DFT results

Calculations on a substitutional indium impurity at the cadmium site in Cd3TeS2 in Fdd2 (site 16b, x/a = 0.02, y/b = 0.08, z/c = 0.51) with HSE06 yield a (1+/0) charge transition level above the VBM of 1.65 eV and a (1+/0) charge transition level below the CBM of 0.02 eV.
With r2SCAN, we obtain for the (110) facet of BaMgF4 (barium magnesium fluoride) in Cmc21 (terminated by F over Mg, from the bulk band edges) an E_vac − E_CBM of 0.53 eV.